Computed values

At the r2SCAN level, Ge3Si5Ti2W2 (space group P4mm, no. 99) shows a DOS near EF (about ±0.4 eV) of 0.322 states/eV per atom.
At the TM level, La4O8Pd3 (space group I4/mmm, no. 139) ((001) in-plane biaxial strain of -0.8%) shows a DOS near EF (about ±0.4 eV) of 0.159 states/eV per atom.
According to HSE06, C16 Zr2Ni (space group I4/mcm) has a DOS near EF (about ±0.4 eV) of 0.748 states/eV per atom and a frequency of the highest optical mode at Γ in the computed cell of 204.6 cm-1.
According to OFR2, CoIrPt8 (space group P4/m) has a DOS near EF (about ±0.4 eV) of 1.230 states/eV per atom, a spin polarization near the Fermi level of -7.11 %, a maximum local spin moment of 2.106 μB and a CoPt4–IrPt4 mixing energy (I4/m endmembers as reference) of -9.676 meV per atom.